Simulation summary

According to SevenNet-l3i5 (machine-learned potential), Na<sub>4</sub>GaCl<sub>5</sub> [#12] has a volume of 24.2 Å³ per atom. At the DFT-r2SCAN level, ScAl<sub>2</sub> [#191] shows a volume of 18.3 Å³ per atom.